DFT results

cubic Co [Fm-3m], interstitial S ($\mathrm{S_{i}}$) diffusion, ferromagnetic state
functional: r²SCAN + harmonic transition-state theory on rescaled RPBE geometries and vibrations
remark: not checked against measurements; this functional tends to overestimate metals' moments; most of the impurity would be trapped at vacancies, so a measured diffusivity would be lower
base-10 logarithm of the diffusivity D (m²/s) at 100 °C: -19.7
base-10 logarithm of the diffusivity D (m²/s) at 400 °C: -13.4
base-10 logarithm of the diffusivity D (m²/s) at 800 °C: -10.4
activation energy for diffusion from the Arrhenius slope at 400 °C: 1.05 eV
base-10 logarithm of the Arrhenius prefactor for diffusion in m²/s at 400 °C: -5.5

TiSi2 [Cmcm], Cl migration by the interstitial mechanism, on the way Cl takes a site of Si and pushes that atom out, in the fastest direction, along [001]
functional: r²SCAN+rVV10 + harmonic transition-state theory on rescaled r²SCAN geometries and vibrations
remark: not checked against measurements; one hop wasn't confirmed by a DFT saddle, so a barrier may be higher; most of the impurity would be trapped at vacancies, so a measured diffusivity would be lower; reaching this path from the most stable site may cost more
base-10 logarithm of the diffusivity D (m²/s) at 100 °C: -18.4
base-10 logarithm of the diffusivity D (m²/s) at 400 °C: -12.8
base-10 logarithm of the diffusivity D (m²/s) at 800 °C: -10.2
activation energy for diffusion from the Arrhenius slope at 400 °C: 0.94 eV
base-10 logarithm of the Arrhenius prefactor for diffusion in m²/s at 400 °C: -5.8

trigonal Al3 Ni2 [P-3m1], interstitial Cl ($\mathrm{Cl_{i}}$) diffusion, fast-diffusion direction, parallel to the (001) plane
functional: r²SCAN + harmonic transition-state theory
remark: not checked against measurements; the lowest interstitial has a host atom off its site, which may take a high barrier to reach; in the undisturbed crystal it would dissolve less, bind to vacancies much more strongly and perhaps move faster; the barrier for three-dimensional diffusion is at rougher settings; one hop wasn't confirmed by a DFT saddle, so a barrier may be higher; reaching this path from the most stable site may cost more
base-10 logarithm of the diffusivity D (m²/s) at 100 °C: -22.2
base-10 logarithm of the diffusivity D (m²/s) at 400 °C: -15.5
base-10 logarithm of the diffusivity D (m²/s) at 800 °C: -12.4
activation energy for diffusion from the Arrhenius slope at 400 °C: 1.12 eV
base-10 logarithm of the Arrhenius prefactor for diffusion in m²/s at 400 °C: -7.1

MoN [Pnma], B migration by the interstitial mechanism, at rest B takes a site of N and pushes that atom out, in the slowest direction, along [100]
functional: PBEsol + harmonic transition-state theory on rescaled r²SCAN geometries and vibrations
remark: not checked against measurements; most of the impurity would be trapped at vacancies, so a measured diffusivity would be lower
base-10 logarithm of the diffusivity D (m²/s) at 100 °C: -41.5
base-10 logarithm of the diffusivity D (m²/s) at 400 °C: -25.8
base-10 logarithm of the diffusivity D (m²/s) at 800 °C: -18.6
activation energy for diffusion from the Arrhenius slope at 400 °C: 2.60 eV
base-10 logarithm of the Arrhenius prefactor for diffusion in m²/s at 400 °C: -6.3

tetragonal O2 Ru1 [P4$_{2}$/mnm], interstitial Cl ($\mathrm{Cl_{i}}$) diffusion, kick-out configuration with Cl in place of O at the energy minimum, transport along the fastest axis [001]
functional: RPBE + harmonic transition-state theory on rescaled r²SCAN geometries and vibrations
remark: not checked against measurements; run without spin, though r2SCAN would give the crystal moments; one saddle of the network is mostly a move of host atoms, with an assumed prefactor; an unconverged hop may be higher; most of the impurity would be trapped at vacancies, so a measured diffusivity would be lower; reaching this path from the most stable site may cost more
base-10 logarithm of the diffusivity D (m²/s) at 100 °C: -20.9
base-10 logarithm of the diffusivity D (m²/s) at 400 °C: -14.7
base-10 logarithm of the diffusivity D (m²/s) at 800 °C: -11.8
activation energy for diffusion from the Arrhenius slope at 400 °C: 1.03 eV
base-10 logarithm of the Arrhenius prefactor for diffusion in m²/s at 400 °C: -7.0

tetragonal Al1 Ti1 [P4/mmm], interstitial He ($\mathrm{He_{i}}$) diffusion, along the [001] axis of maximum diffusivity
functional: RPBE + harmonic transition-state theory on rescaled r²SCAN geometries and vibrations
remark: not checked against measurements; run without spin, though r2SCAN would give the crystal moments; most of the impurity would be trapped at vacancies, so a measured diffusivity would be lower
base-10 logarithm of the diffusivity D (m²/s) at 100 °C: -9.7
base-10 logarithm of the diffusivity D (m²/s) at 400 °C: -8.1
base-10 logarithm of the diffusivity D (m²/s) at 800 °C: -7.4
activation energy for diffusion from the Arrhenius slope at 400 °C: 0.25 eV
base-10 logarithm of the Arrhenius prefactor for diffusion in m²/s at 400 °C: -6.2

cubic Ni3 Si1 [Pm-3m], interstitial P ($\mathrm{P_{i}}$) diffusion, via a kick-out step in which P replaces a lattice Ni atom
functional: PBEsol + harmonic transition-state theory on rescaled r²SCAN geometries and vibrations
remark: not checked against measurements; the small cell strains the interstitial, raising its energy; the small cell strains the saddle, raising its energy; one saddle of the network is mostly a move of host atoms, with an assumed prefactor; one hop wasn't confirmed by a DFT saddle, so a barrier may be higher; most of the impurity would be trapped at vacancies, so a measured diffusivity would be lower
base-10 logarithm of the diffusivity D (m²/s) at 100 °C: -13.9
base-10 logarithm of the diffusivity D (m²/s) at 400 °C: -11.0
base-10 logarithm of the diffusivity D (m²/s) at 800 °C: -9.6
activation energy for diffusion from the Arrhenius slope at 400 °C: 0.49 eV
base-10 logarithm of the Arrhenius prefactor for diffusion in m²/s at 400 °C: -7.3

additional H atom in a-TaC, average over structural realizations, tunnelling omitted
functional: r²SCAN + harmonic transition-state theory
remark: not checked against measurements; the glass itself settled at a site, which makes this unsure; for H in metallic glasses such barriers are mostly above the measured ones; a learned potential made the glass; may be off by several orders of magnitude
decimal logarithm of diffusivity D in m²·s⁻¹ at T = 25 °C: -33.0
decimal logarithm of diffusivity D in m²·s⁻¹ at T = 100 °C: -27.6
decimal logarithm of diffusivity D in m²·s⁻¹ at T = 400 °C: -18.1

hexagonal Si2 V1 [P6$_{2}$22], interstitial F ($\mathrm{F_{i}}$) diffusion, along the [001] axis of maximum diffusivity
functional: r²SCAN+rVV10 + harmonic transition-state theory on rescaled r²SCAN geometries and vibrations
remark: not checked against measurements; most of the impurity would be trapped at vacancies, so a measured diffusivity would be lower; reaching this path from the most stable site may cost more
base-10 logarithm of the diffusivity D (m²/s) at 100 °C: -13.8
base-10 logarithm of the diffusivity D (m²/s) at 400 °C: -10.5
base-10 logarithm of the diffusivity D (m²/s) at 800 °C: -8.9
activation energy for diffusion from the Arrhenius slope at 400 °C: 0.55 eV
base-10 logarithm of the Arrhenius prefactor for diffusion in m²/s at 400 °C: -6.3

hexagonal C1 W1 [P-6m2], interstitial O ($\mathrm{O_{i}}$) diffusion, direction of maximum diffusivity, only weakly anisotropic
functional: PBEsol + harmonic transition-state theory on rescaled r²SCAN geometries and vibrations
remark: not checked against measurements; a lower path may have been missed; most of the impurity would be trapped at vacancies, so a measured diffusivity would be lower
base-10 logarithm of the diffusivity D (m²/s) at 100 °C: -42.9
base-10 logarithm of the diffusivity D (m²/s) at 400 °C: -26.2
base-10 logarithm of the diffusivity D (m²/s) at 800 °C: -18.4
activation energy for diffusion from the Arrhenius slope at 400 °C: 2.78 eV
base-10 logarithm of the Arrhenius prefactor for diffusion in m²/s at 400 °C: -5.3

hexagonal N1 Ta1 [P-62m], interstitial O ($\mathrm{O_{i}}$) diffusion, O displacing N from its site, fastest direction lying in the (001) plane
functional: r²SCAN + harmonic transition-state theory
remark: not checked against measurements; a lower path may have been missed
base-10 logarithm of the diffusivity D (m²/s) at 100 °C: -72.2
base-10 logarithm of the diffusivity D (m²/s) at 400 °C: -42.3
base-10 logarithm of the diffusivity D (m²/s) at 800 °C: -28.4
activation energy for diffusion from the Arrhenius slope at 400 °C: 4.98 eV
base-10 logarithm of the Arrhenius prefactor for diffusion in m²/s at 400 °C: -5.0

cubic Nb [Im-3m], interstitial Cl ($\mathrm{Cl_{i}}$) diffusion
functional: PBEsol + harmonic transition-state theory on rescaled r²SCAN geometries and vibrations
remark: not checked against measurements
base-10 logarithm of the diffusivity D (m²/s) at 100 °C: -21.5
base-10 logarithm of the diffusivity D (m²/s) at 400 °C: -15.0
base-10 logarithm of the diffusivity D (m²/s) at 800 °C: -11.9
activation energy for diffusion from the Arrhenius slope at 400 °C: 1.09 eV
base-10 logarithm of the Arrhenius prefactor for diffusion in m²/s at 400 °C: -6.8

an extra Cl atom in amorphous Ti35Al15N50, mean over cells, no tunneling
functional: PBEsol + harmonic transition-state theory on rescaled r²SCAN geometries and vibrations
remark: not checked against measurements; the glass itself settled at a site, which makes this unsure; the glass itself settled at a saddle, which makes this unsure; a cell of the glass isn't fully settled; the settled glass's own saddles weren't calculated, which makes the barrier unsure; a most stable site has a host atom moved to another place, and a lower one may have been missed; one hop may have a higher saddle; an unconverged hop may be higher; leaves out a cell with no converged saddle; for H in metallic glasses such barriers are mostly above the measured ones; a learned potential made the glass; may be off by several orders of magnitude
decimal logarithm of diffusivity D in m²·s⁻¹ at T = 25 °C: -73.1
decimal logarithm of diffusivity D in m²·s⁻¹ at T = 100 °C: -59.8
decimal logarithm of diffusivity D in m²·s⁻¹ at T = 400 °C: -36.2

cubic N1 Zr1 [Fm-3m], interstitial P ($\mathrm{P_{i}}$) diffusion, at the energy minimum P displaces one N atom and sits on its lattice site
functional: PBEsol + harmonic transition-state theory on rescaled r²SCAN geometries and vibrations
remark: not checked against measurements; the small cell strains the saddle, raising its energy; most of the impurity would be trapped at vacancies, so a measured diffusivity would be lower
base-10 logarithm of the diffusivity D (m²/s) at 100 °C: -44.1
base-10 logarithm of the diffusivity D (m²/s) at 400 °C: -27.3
base-10 logarithm of the diffusivity D (m²/s) at 800 °C: -19.5
activation energy for diffusion from the Arrhenius slope at 400 °C: 2.79 eV
base-10 logarithm of the Arrhenius prefactor for diffusion in m²/s at 400 °C: -6.4

cubic Al2 Pt1 [Fm-3m], interstitial S ($\mathrm{S_{i}}$) diffusion, at the energy minimum S displaces one Pt atom and sits on its lattice site
functional: PBEsol + harmonic transition-state theory on rescaled r²SCAN geometries and vibrations
remark: not checked against measurements; the lowest interstitial has a host atom off its site, which may take a high barrier to reach; in the undisturbed crystal it would dissolve less, bind to vacancies much more strongly and perhaps move faster
base-10 logarithm of the diffusivity D (m²/s) at 100 °C: -38.3
base-10 logarithm of the diffusivity D (m²/s) at 400 °C: -24.3
base-10 logarithm of the diffusivity D (m²/s) at 800 °C: -17.9
activation energy for diffusion from the Arrhenius slope at 400 °C: 2.32 eV
base-10 logarithm of the Arrhenius prefactor for diffusion in m²/s at 400 °C: -7.0

additional F atom in a-Ti$_{47}$N$_{33}$O$_{20}$, average over structural realizations, tunnelling omitted
functional: r²SCAN + harmonic transition-state theory
remark: not checked against measurements; a site's energy may be too low, if the glass itself settled; a most stable site has a host atom moved to another place, and a lower one may have been missed; the glass itself settled at a site, which makes this unsure; the glass itself settled at a saddle, which makes this unsure; a cell of the glass isn't fully settled; the settled glass's own saddles weren't calculated, which makes the barrier unsure; for H in metallic glasses such barriers are mostly above the measured ones; a learned potential made the glass; may be off by several orders of magnitude
decimal logarithm of diffusivity D in m²·s⁻¹ at T = 25 °C: -52.2
decimal logarithm of diffusivity D in m²·s⁻¹ at T = 100 °C: -43.1
decimal logarithm of diffusivity D in m²·s⁻¹ at T = 400 °C: -27.0

TiC [Fm-3m], I migration by the interstitial mechanism, at rest I takes a site of C and pushes that atom out
functional: r²SCAN+rVV10 + harmonic transition-state theory on rescaled r²SCAN geometries and vibrations
remark: not checked against measurements; the small cell strains the interstitial, raising its energy; the small cell strains the saddle, raising its energy; a lower path may have been missed; most of the impurity would be trapped at vacancies, so a measured diffusivity would be lower
base-10 logarithm of the diffusivity D (m²/s) at 100 °C: -86.2
base-10 logarithm of the diffusivity D (m²/s) at 400 °C: -50.6
base-10 logarithm of the diffusivity D (m²/s) at 800 °C: -34.1
activation energy for diffusion from the Arrhenius slope at 400 °C: 5.91 eV
base-10 logarithm of the Arrhenius prefactor for diffusion in m²/s at 400 °C: -6.3